{"compound": "Hf5In3N3", "space_group": "R3m", "system": "(0001) surface", "method": "r²SCAN", "surface energy σ [J/m²]": 0.85}